## Mg3Pd2AgIn3 (P-62m, #189)
r2SCAN results
g(EF): 0.31 per eV per atom

## KBePO4 (Pna21, #33)
r2SCAN results
K 3p PDOS per atom integrated over occupied states: 6.0
K 3p-band center vs. VBM (occupied states): -11.23 eV
P 3p PDOS per atom integrated over occupied states: 1.1
P 3p-band center vs. VBM (occupied states): -5.19 eV
O 2p PDOS per atom integrated over occupied states: 5.1
O 2p-band center vs. VBM (occupied states): -2.73 eV

## C16H26Co2O4P2 (P-1, #2)
r²SCAN+rVV10 results
bulk/shear modulus ratio: 2.07
longitudinal sound velocity: 3.28 km s⁻¹
transverse wave speed cT: 1.78 km s⁻¹
average elastic wave velocity vm: 1.98 km s⁻¹
Debye temperature (ΘD): 275 K
κ_min: 0.83 W/(m K)

## Sc2Co3Al (R-3m, #166)
r2SCAN results
Sc 3d PDOS per atom integrated over occupied states: 1.9
scandium 3d band centre (filled states only, Fermi level at zero): -1.99 eV
Co 3d PDOS per atom integrated over occupied states: 7.8
cobalt 3d band centre (filled states only, Fermi level at zero): -2.56 eV
Al 3p PDOS per atom integrated over occupied states: 2.7
aluminum 3p band centre (filled states only, Fermi level at zero): -3.11 eV

## MgMo2O2(PO4)2 (P-1, #2)
HSE06 results
calculated Eg (direct): 1.94 eV

## LaIn2Ga2 (I4/mmm, #139)
r2SCAN results
σ_abs/V for a small spherical nanoparticle in water at λ = 400–700 nm: 11 μm²/μm³
σ_abs/V for a small spherical nanoparticle in water at λ = 700–1350 nm: 3.8 μm²/μm³

## Ba2LaAlTe5 (Cmc21, #36)
r²SCAN+rVV10 results
magnitude of CQ(Al): 5.10 MHz
highest Al NQR frequency: 1.52 MHz

## Sc3Ni2Ga (P4/mmm, #123)
r2SCAN results
volume: 17 Å^3/atom

## Ca3(SeO4)(TeO3)2 (P21, #4)
r2SCAN results
band-gap shift per unit pressure: -14.8 meV/GPa
calculated derivative of the band gap with respect to ln V: 0.63 eV
calculated aV (lowest direct gap): 0.87 eV
bulk modulus B: 42.6 GPa

## Cs3Li2UCl9 (P-3m1, #164)
r²SCAN+U results
effective density of states in the valence band at 300 K: 4e+20 cm⁻³
ΔE to next VB (same spin): 0.06 eV
ΔE to VB top of opposite spin: 0.65 eV

## LiScIn4S8 (R3m)
r²SCAN with spin–orbit coupling results
r2SCAN Eg w/ SOC: 1.40 eV

## Na3Sc3TeS8 (R-3m)
HSE06 results
calculated Eg (direct): 2.56 eV
calculated band gap including spin-orbit coupling: 2.22 eV
calculated lowest direct bandgap including spin-orbit interaction: 2.49 eV

## Cs2ZnSiO4 (Cmc21, #36)
r2SCAN results
hole effective mass along the c axis: 6.8 mₑ
hole effective mass along the a axis: 8.0 mₑ
hole effective mass along b: 22 mₑ

## Sc3InO (Cmcm, #63)
r2SCAN results
modulus of rigidity (G): 67.6 GPa
elastic modulus (E): 165 GPa
Poisson's ratio: 0.22
volumetric mass density: 4.89 g cm⁻³
bulk modulus B: 98.7 GPa
universal anisotropic index: 0.12

## YRhZn (Cmcm, #63)
r2SCAN results
σ_abs/V for a small spherical nanoparticle in water at λ = 400–700 nm: 17 μm²/μm³
σ_abs/V for a small spherical nanoparticle in water at λ = 700–1350 nm: 6.4 μm²/μm³

## Sr2Ag2Zn3 (C2/m)
r2SCAN results
C11: 62.4 GPa
C12: 26.6 GPa
C13: 14.6 GPa
C22: 76.8 GPa
C23: 32.5 GPa
C33: 64.0 GPa